Calculated properties

## gas-phase reaction GeMe3(NiPr2) → GeMe3(NHiPr) + propene
ωB97M(2)//PBE0-D3(BJ) results
remark: not checked against measurements
reaction enthalpy at 298 K: 60.2 kJ/mol

## the gas-phase reaction SiEt(NMe2)3 → SiH(NMe2)3 + C2H4
r2SCAN-D4//PBE0-D3(BJ) results
remark: not checked against measurements
reaction enthalpy at 298 K: 132.6 kJ/mol

## ligand-exchange reaction Ni(tmeda)Cl<sub>2</sub>(g) + Si<sub>2</sub>H<sub>6</sub>(g) → NiH(tmeda)Cl(g) + SiH<sub>3</sub>SiH<sub>2</sub>Cl(g), tmeda: tetramethylethylenediamine
PBE0-D3(BJ)//ωB97X-D3(BJ) results
remark: not checked against measurements; a ground state's spin is unsure
reaction enthalpy at 298 K: 84.0 kJ/mol

## gas-phase reaction Zr(N(CH3)2)4 → Zr(N(CH3)2)3 + N(CH3)2
PBE0-D3(BJ) results
remark: not checked against measurements
reaction enthalpy at 298 K: 350.6 kJ/mol
reaction entropy at 298 K and 1 bar: 169 J/(mol K)

## gas-phase reaction AlCl2(OEt) → AlHCl2 + MeCHO
ωB97M(2)//PBE0-D3(BJ) results
remark: not checked against measurements
reaction enthalpy at 298 K: 187.7 kJ/mol

## gas-phase reaction HfCp2Cl2 + Si(O)(OSiH3)2 → Hf(OSiCl(OSiH3)2)Cp2Cl, second reactant: a molecular model of a silanone, which is an Si=O; surface modeled: silica
r2SCAN-D4//ωB97X-D3(BJ) results
remark: not checked against measurements
reaction enthalpy at 298 K: -285.5 kJ/mol

## vapor-phase ligand metathesis of TiF<sub>4</sub> with SiH<sub>2</sub>Cl<sub>2</sub> giving TiHF<sub>3</sub> and SiHCl<sub>2</sub>F
PBE0-D3(BJ)//ωB97X-D3(BJ) results
remark: not checked against measurements
reaction enthalpy at 298 K: 58.3 kJ/mol

## the gas-phase oxidative addition Ni(CO)3 + SiH2Cl2 → NiH(SiHCl2)(CO)3
PBE0-D3(BJ)//ωB97X-D3(BJ) results
remark: the same calculation in ωB97M-V missed its lab check on transition metals' reaction enthalpies; the bond is only partly broken in the product
reaction enthalpy at 298 K: -28.3 kJ/mol

## gas-phase reaction Ir(allyl)(C2H4)2 + H2 → IrH(C2H4)2 + propene
ωB97M(2)//PBE0-D3(BJ) results
remark: not checked against measurements
reaction enthalpy at 298 K: 98.6 kJ/mol

## gas-phase reaction CH3NHCN → CH3NCN + H
r2SCAN+rVV10//PBE0-D3(BJ) results
remark: not checked against measurements
reaction enthalpy at 298 K: 348.9 kJ/mol

## the gas-phase protolysis Pt(MeCp)(CH3)3 + HCl → Pt(CH3)3Cl + MeCpH, MeCpH: 1-methylcyclopentadiene
ωB97M-V//ωB97X-D3(BJ) results
remark: this method missed its lab check on transition metals' reaction enthalpies
reaction enthalpy at 298 K: 51.3 kJ/mol
Gibbs energy of reaction at 100 °C and 1 bar: 33.7 kJ/mol
Gibbs energy of reaction at 200 °C and 1 bar: 29.0 kJ/mol
Gibbs energy of reaction at 300 °C and 1 bar: 24.6 kJ/mol
Gibbs energy of reaction at 400 °C and 1 bar: 20.2 kJ/mol

## the gas-phase reaction MoCpEt(CO)3 + SiH4 → MoCpH(CO)3 + SiH3Et
ωB97M-V//PBE0-D3(BJ) results
remark: not checked against measurements
reaction enthalpy at 298 K: -77.1 kJ/mol
Gibbs energy of reaction at 298 K and 1 bar: -91 kJ/mol
Gibbs energy of reaction at 500 K and 1 bar: -101 kJ/mol
Gibbs energy of reaction at 700 K and 1 bar: -111 kJ/mol

## gas-phase reaction RuO4 + Si(OH)(NH2)3 → RuO3(OSi(NH2)3)(OH), second reactant: a molecular model of a silanol on nitride; surface modeled: silicon nitride
CCSD(T)//ωB97X-D3(BJ) results
remark: not checked against measurements; a species has a lower, rearranged form
reaction enthalpy at 298 K: 86.4 kJ/mol

## gas-phase reaction Ni(CH2CHCH2)2 → Ni(CH2CHCH2) + CH2CHCH2
ωB97M-V//PBE0-D3(BJ) results
remark: not checked against measurements; unsure, as CCSD(T) disagrees
reaction enthalpy at 298 K: 320.9 kJ/mol

## gas-phase reaction Al(N(CH3)2)3 → Al(N(CH3)2) + CH3N(CH3)N(CH3)CH3
r2SCAN-D4//PBE0-D3(BJ) results
remark: not checked against measurements
reaction enthalpy at 298 K: 368.6 kJ/mol

## gas-phase reaction Sn(iPr)(NMe2)3 + HF → Sn(iPr)F(NMe2)2 + HNMe2
r2SCAN-D4//PBE0-D3(BJ) results
remark: not checked against measurements
reaction enthalpy at 298 K: -78.7 kJ/mol

## gas-phase reaction Al(CH3CH(CH3)O)(C2H5)2 → Al(C2H5)2(CH3) + CH3CHO
ωB97M-V//PBE0-D3(BJ) results
remark: not checked against measurements
reaction enthalpy at 298 K: 176.8 kJ/mol

## gas-phase reaction TiCl3(NHMe) → TiHCl3 + HN=CH2
r2SCAN-D4//PBE0-D3(BJ) results
remark: not checked against measurements
reaction enthalpy at 298 K: 252.5 kJ/mol

## gas-phase reaction SiF(CH3)3 → Si(CH2)(CH3)2 + HF
RPBE//PBE0-D3(BJ) results
remark: not checked against measurements
reaction enthalpy at 298 K: 325.6 kJ/mol

## the gas-phase ligand exchange HfCl4 + AlI3 → HfCl3I + AlClI2
r2SCAN-D4//ωB97X-D3(BJ) results
remark: not checked against measurements
reaction enthalpy at 298 K: 5.9 kJ/mol

## gas-phase reaction SiCl2(CH3)2 → C2H6 + SiCl2
CCSD(T)//PBE0-D3(BJ) results
remark: not checked against measurements
reaction enthalpy at 298 K: 213.5 kJ/mol

## gas-phase reaction Al(C2H5)2(dmap) → Al(C2H5)(dmap) + C2H5, dmap: 1-dimethylamino-2-propoxide
ωB97M-V//PBE0-D3(BJ) results
remark: not checked against measurements
reaction enthalpy at 298 K: 351.9 kJ/mol

## gas-phase reaction BiH3 + H2O → BiH2(OH) + H2
CCSD(T)//PBE0-D3(BJ) results
remark: not checked against measurements
reaction enthalpy at 298 K: 26.7 kJ/mol

## gas-phase reaction SiCl3(CH2CH2CH3) + Si(NH2)4 → SiCl2(NH2)(CH2CH2CH3) + SiCl(NH2)3, second reactant: a molecular model of an amino group; surface modeled: silicon nitride
ωB97M-V//ωB97X-D3(BJ) results
remark: not checked against measurements
reaction enthalpy at 298 K: -15.0 kJ/mol
Gibbs energy of reaction at 100 °C and 1 bar: -26.3 kJ/mol
Gibbs energy of reaction at 200 °C and 1 bar: -29.3 kJ/mol
Gibbs energy of reaction at 300 °C and 1 bar: -32.3 kJ/mol
Gibbs energy of reaction at 400 °C and 1 bar: -35.4 kJ/mol